## cubic Sc₂O₃, V_Sc–N_O center, charge -3, C1 symmetry, atom: the defect's N, with 3 Sc as neighbours
r²SCAN results
remark: the defect has a further local mode, which wasn't calculated
single-atom spring constant k_max along the stiffest direction with all other atoms clamped: 20.4 eV/Å²
self-force constant along the middle principal axis with the rest of the lattice frozen: 10.6 eV/Å²
on-site force constant along the softest direction (all other atoms fixed): 4.42 eV/Å²

## Ge(100)-(2×1), with one Br on each dimer atom, etch step (*Ge)2(*GeBr)GeBr + F2(g) → (*Ge)2GeBrF + *GeBrF (F2 breaking the Ge-Ge dimer bond), 1.28 nm² cell
rev-vdW-DF2//r2SCAN+rVV10 results
remark: not checked against measurements
energy of adsorption before reaction (negative = favourable): -0.27 eV
ΔE_rxn from isolated reactants to product: -5.30 eV
energy change on forming the product from the separated reactants at the most favourable site identified: -5.96 eV

## luzonite Ga3AlAs4 (P-43m), Y on Ga's site, an ordered alloy, with the pure elements as reservoirs
HSE06 results
remark: a hybrid suits this metal reservoir poorly; not checked against measurements
E_form (EF at midgap): -0.39 eV
equilibrium charge state for a mid-gap Fermi level: 0.00 e
formation energy (charge 0, Fermi level at VBM): -0.39 eV

## hexagonal BN (P6₃/mmc, no. 194), layered hexagonal structure, uniaxial tension along [21̄1̄0], other stresses relaxed
optB88-vdW results
remark: past the first instability in r2SCAN+rVV10
Cauchy stress at 25% tensile strain: 104.1 GPa
Cauchy stress at 27.5% tensile strain: 106.3 GPa
Cauchy stress at 30% tensile strain: 107.3 GPa
Cauchy stress at 32.5% tensile strain: 107.3 GPa
Cauchy stress at 35% tensile strain: 107.5 GPa
Cauchy stress at 37.5% tensile strain: 106.9 GPa

## cubic Si (Fd3̄m, no. 227), Nb_Si at a 60-degree perfect dislocation, Burgers vector 1/2⟨110⟩, line along ⟨110⟩, glide plane (111), core structure: glide set, with a 5/7 ring and its core atoms paired along the line, one defect per 15.4 Å of line
r²SCAN results
nearest-neighbour distance of Nb in the bulk, charge state 0: 2.51 Å
Löwdin partial charge of Nb in the bulk for the 0 charge state: 0.60 e
Hirshfeld magnetic moment of Nb in the bulk in charge state 0: 0.73 μ_B
relaxation volume Ω_rel in the bulk for charge state 0: 10.0 Å³

## the reaction SiH4* → SiH3* + H* on Si-terminated Mo3Si(110) precovered with 6.7 I per nm², 1.35 nm² cell
harmonic transition-state theory on optB88-vdW//rev-vdW-DF2 results
remark: the same calculation in rev-vdW-DF2 missed its lab check on clean surfaces' barriers; the layer rearranges into a higher form than its reference, and a lower one may exist
common logarithm of the rate constant of the back reaction in s⁻¹ per site, at 300 °C and unit coverages: 9.0
log10 of the reactive sticking probability at 300 °C, assuming no blocking by the layer: -9.8

## AlCl₃* dissociation to AlCl₂* and Cl* on the Al/Co-terminated CoAl(110) surface at a preadsorbed Al coverage of 14.3 nm⁻², in-plane cell area 0.91 nm²
RPBE//rev-vdW-DF2 results
reaction barrier measured from the adsorbed reactant: 0.13 eV
transition-state energy relative to the gas-phase reactant: -1.49 eV

## amorphous gallium zinc oxide with an atomic Ga:Zn ratio of 1:5, O atom (bonded to 4 Zn; 3.31 Å from the defect) at an O vacancy (charge 0; the missing O was bonded to 4 Zn; nearest metals Zn at 1.5 Å, Zn at 1.5 Å, Zn at 1.9 Å, Zn at 2.4 Å and Zn at 3.4 Å)
LAK on r2SCAN geometries results
remark: such values missed their lab check; a learned potential made the glass
¹⁷O quadrupolar coupling constant C_Q: 2.19 MHz

## SrF₂ surface with (111) orientation, reaction Sr* + 2 F* + NH3(g) → Sr vacancy + SrF(NH2)(g) + HF(g) at a top Sr atom (originally bonded to 7 F), surface area of 1.29 nm² per cell
RPBE//r2SCAN+rVV10 results
remark: r2SCAN+rVV10 missed its lab check on which materials etch
overall energy of reaction per atom etched: 6.69 eV

## hydroxylated bixbyite In₂O₃(111) substrate with 3.4 × 10¹⁴ bridging OH groups/cm², surface In atom (bonded to 5 O, and to F of the adsorbate; 1.4 Å below the adsorbate-free surface's top heavy atom; one of 2 alike) beside reacted MoF6 (split into F5MoO (with O from the slab, on In) and F (on In)), 0.56 nm⁻² coverage
r2SCAN ΔSCF on r2SCAN+rVV10 geometries results
remark: its lab check passed, but had no case like this; its calibration, in a metal, may not carry over; other products may be lower
In 3d5/2 core-level binding energy (CLBE, from the surface's pre-adsorption vacuum level, aligned to one measured peak): 448.79 eV

## baddeleyite-type HfO₂, W_Hf–Mg_Hf center, charge 0, atom: Mg with 7 O at 2.04 to 2.38 Å, part of the defect
PBEsol ΔSCF on r2SCAN geometries results
remark: such values missed their lab check, which had only other elements; the frozen core may make Mg's shifts 10 to 20% too large
Mg 2p core-level binding energy shift relative to substitutional Mg on the Hf site in charge state -2: 0.60 eV

## reaction Zr(C2H4)Cp2Cl* → ZrCp2Cl* + C2H4* on Al-terminated D023-ZrAl3(110)
RPBE//rev-vdW-DF2 results
remark: this method puts whole depositions too far uphill
reaction energy at infinite separation of the adsorbed species: -0.45 eV

## SiBrI₂_ad → SiBrI_ad + I_ad on the (010) facet of ScSi terminated by both Sc and Si (axis lengths c < a < b)
RPBE//rev-vdW-DF2 results
remark: not checked against measurements
reaction energy at infinite separation of the adsorbed species: -1.20 eV

## amorphous indium zinc oxide with an atomic In:Zn ratio of 1:1, O atom (of a hydroxyl; neighbours Zn at 2.18 Å (which has 5 O), In at 2.24 Å (5 O), In at 2.25 Å (5 O); H at 0.986 Å; 0.99 Å from the defect) at interstitial H (charge +1; as a hydroxyl; nearest metals Zn at 2.3 Å, Zn at 2.3 Å, Zn at 2.6 Å, In at 2.6 Å and In at 2.8 Å), convolved with a 1 eV broadening function, energies calibrated on the observed peak of ZnO
LAK with a full core hole on r2SCAN geometries results
remark: not checked against measurements; a learned potential made the glass
absorption cross-section at the only O K-edge peak: 1.21 Mb

## Cl substituted on the Cu sublattice at the Al-terminated θ-CuAl₂(001) ‖ O-terminated α-quartz SiO₂(0001) coincidence interface, 1 solute per 1.08 nm², 3:5 surface unit cell match, twist angle 15°, SiO₂ strain 3.5% and -0.4%
r²SCAN results
remark: not checked against measurements; an idealized interface, with no sites tried inside the SiO2; the partner has distorted; a lower structure may exist; the conductor would break within itself first; the fracture surfaces are metastable; the bare oxygen-rich face may have a lower form
free-surface segregation energy from its most stable form, off the lattice sites beside an empty Cu site, in bulk CuAl2 (negative if bound) (solute on the CuAl2 fracture surface): -3.20 eV

## Ta(NtBu)(NEt2)3 adsorbed on hydroxylated rutile SnO2(110), with 4.7 terminal OH and 4.7 bridging OH per nm², coverage 0.58 per nm², reacted: TaC16H40N4 (with H from the surface, on O)
HSE06-D3//r2SCAN+rVV10 results
remark: not checked against measurements; depends on the slab's thickness; other products may be lower
energy of reactive adsorption from the gas phase, negative for exothermic adsorption: -2.01 eV

## Ti2CN (I41/amd), Re migration by the vacancy mechanism, an ordered alloy, on Ti's site, paired with a vacancy of Ti
r²SCAN results
Bader charge on Re in the most stable configuration: 1.43 e
magnetic moment of the rhenium atom in the minimum-energy configuration: 0 μ_B
defect-induced volume change upon relaxation, lowest-energy state: -2.1 Å³
shortest Re-C distance in the lowest-energy state: 1.95 Å
shortest Re-N distance in the lowest-energy state: 2.15 Å

## non-crystalline In–Ga–Zn oxide with [In]:[Ga]:[Zn] = 5:1:3, Zn atom (bonded to 5 O at 1.89 to 2.32 Å), sample 5, generated by quenching, no defect introduced
r2SCAN with semicore states results
remark: such values missed their lab check; a learned potential made the glass
C_Q(⁶⁷Zn): 26.5 MHz

## interstitial H near the interface of SiO₂ with GaN of either polarity, 1.6 Å into the amorphous SiO2 from interface 1, the Ga face, (0001), of GaN against SiO2, bonded to 1 O at charge +1, bonded to 1 Ga at charge -1, Fermi level at the VBM of GaN, against H2 molecules
HISS results
remark: one site in one model; the H stays a proton, with its electrons on the stack's own atoms; not checked against measurements
formation energy (q = 0): 0.54 eV

## TiO₂ in the rutile structure with Ti partially replaced by Zn and W (1 and 1, respectively, in 16 formula units), most favourable arrangement found, vanishing stress tensor, Fmm2, reference rutile axes a ≤ b, single domain at 0 K, mechanically clamped
LDA results
remark: the same calculation in r2SCAN+rVV10 missed its lab check; functionals disagree over twofold along one direction; undoped rutile TiO2 comes out much too soft
average static dielectric constant: 218
static dielectric constant along a: 196
static relative permittivity along the b axis: 196
c-axis static κ: 262

## cubic NiSi₂ (Fm3̄m, no. 225), one added atom of gallium, having replaced one Si by kick-out, that Si pushed off its site
r²SCAN results
net Bader charge of gallium: 0.46 e
Ga magnetic moment: 0 μ_B
relaxation volume ΔV_rel: 19.8 Å³
shortest gallium-nickel distance: 2.39 Å
shortest gallium-silicon distance: 2.54 Å

## AlN(0001) with 0.75 F per top-layer Al atom, Al atom (bonded to 3 Cl, and to 2 F of the surface) of intact adsorbed AlCl3, 1.00 nm⁻² coverage
HSE06 ΔSCF on r2SCAN+rVV10 geometries results
remark: its lab check passed, but had no case like this; the slab has an unscreened polarization field; partly dissociated, with a bond stretched by over 18%; the slab's own field lowers the top's lines by roughly 0.55 eV against the substrate's; at best metastable, as a reacted form is lower; a bond of the surface opens
ΔEB(Al 2p3/2) relative to the substrate line: 2.43 eV

## Y substituted at the Ru position in non-crystalline Ru₇₀Ta₃₀, site average
r²SCAN results
remark: not checked against measurements; a learned potential made the glass
energy of substitution with Y and Ru chemical potentials taken from the bulk elements: 0.85 eV

## clean (1̄11) surface of monoclinic ZrO₂, ordered monolayer of the carboxylic acid C12H22O2 (R-COOH → RCOO* + H*, R = undec-10-enyl, H* on a surface anion), coverage 2.25 molecules nm⁻², 1 per surface cell
optB88-vdW on rev-vdW-DF2 geometries results
remark: this kind of calculation missed its lab check; such changes were mostly too negative
Φ_coated − Φ_uncoated (step in E_vac at zero band bending): -1.13 eV

## bare, unpassivated (110) NiAl, surface Al atom (bonded to 6 Ni and 3 Al, and to Cl and W of the adsorbate; 0.1 Å above the adsorbate-free surface's top heavy atom) beside intact adsorbed WCl6, 1.08 nm⁻² coverage
r2SCAN+rVV10 results
remark: partly dissociated, with a bond stretched by over 18%; may be in another magnetic state; at best metastable, as a reacted form is lower
minimum Al–Ni bond length: 2.46 Å
largest bond length d(Al–Ni): 2.57 Å
shortest Al–Al bond length: 2.88 Å
max. Al-Al bond distance: 2.95 Å
surface–adsorbate Al–Cl bond length: 2.34 Å
surface–adsorbate Al–W bond length: 3.05 Å

## 4H-SiC, defect pair of interstitial hydrogen and a vanadium atom occupying a silicon lattice site, 4H polytype, charge -1, spin 1/2, on the hexagonal site of Si, about Cs symmetry, nucleus: C with 3 Si at 1.85 to 1.88 Å and 1 V at 1.97 Å, 1.97 Å from the atom with the most spin
DD-PBE0 on HSE06 geometries results
remark: a mean over unlike nuclei or directions
¹³C Fermi contact term a: -15.6 MHz
dipolar part of the ¹³C hyperfine interaction, (A∥ − A_iso)/2: -0.41 MHz
local spin population from Voronoi analysis: -0.023 electrons

## cubic diamond (C), N_C–As_C center, charge +1, spin 1/2, about Cs symmetry, nucleus: As with 1 N at 1.71 Å and 3 C at 1.77 to 1.78 Å, part of the defect, 2.71 Å from the atom with the most spin
HSE06 results
remark: the isotropic part lacks core polarization; in a test radical the isotropic part was over 25% off the all-electron value
isotropic part of the ⁷⁵As hyperfine interaction: -1.66 MHz
axial hyperfine interaction parameter b for ⁷⁵As (where A∥ = a + 2b): -1.40 MHz

## InAs (F-43m) with N on 1.56% of the As sites (2.8×10²⁰ cm⁻³), periodic array of neutral dopants, at the undoped r2SCAN+rVV10 lattice, site symmetry -43m
r²SCAN results
remark: not checked against measurements
mean NN distance dNN of N: 2.258 Å
shift of N away from its nominal lattice site: 0.00 Å
mean nearest-neighbour distance at the substitution site in the pristine host: 2.634 Å

## aqueous-phase [Ba(NH₃)(H₂O)₈]2+, capped square antiprismatic, singlet
ωB97M-V/SMD//B3LYP-D4 with no outer waters results
Wiberg bond index for Ba–O(aqua): 0.04

## MgO, B_Mg–Al_Mg center, charge +1, spin 1/2, about Cs symmetry, nucleus: O with 6 Mg at 2.09 to 2.12 Å, 2.99 Å from the atom with the most spin
r2SCAN on HSE06 geometries results
¹⁷O NQCC: 0.46 MHz
local spin population from Voronoi analysis: 0.002 electrons

## RuCp2 adsorbed on hydroxylated α-Al2O3(1-102), with 4.1 terminal OH and 4.1 bridging OH per nm², associative (non-dissociative) adsorption at 0.82 nm⁻²
r2SCAN+rVV10 results
shortest non-bonded adsorbate Ru to surface H distance: 2.89 Å
largest change in Ru-C bond length on adsorption: 0.031 Å

## CH3CH2CH2C adsorbed on Al/Ru-terminated RuAl(110)
optB88-vdW//rev-vdW-DF2 results
remark: the same calculation in rev-vdW-DF2 missed its lab check
ΔEf [CH₄(g)/H₂(g) reference]: 2.10 eV